near-interfacial O vacancy in the Al2O3/GaAs(001) heterostructure (Ga-terminated substrate), 1.3 Å into the amorphous Al2O3 from interface 2, the lower cation-terminated (001) face of GaAs against Al2O3, at a site bonded to 2 Al + 1 Ga
functional: TASK
remark: one site in one model; the same calculation in HSE06 missed its lab check
Et − Ev (+1/0), GaAs: 0.74 eV